Formula & Space group & Case & Functional & Result \\
\hline
IrF3 & R-3c & - & r2SCAN meta-GGA & field gradient Vzz (Ir) -3.32 ×10²¹ V/m²; field gradient's asymmetry (Ir) 0.00; quadrupole coupling size (Ir) 65.6 MHz; highest NQR line (Ir) 32.8 MHz \\
Ca2Au6Si & Fm-3m & 197Au Mössbauer spectrum & r2SCAN meta-GGA & quadrupole splitting (Au) -1.46 mm/s; field gradient Vzz (Au) -13.7 ×10²¹ V/m²; field gradient's asymmetry (Au) 0.00 \\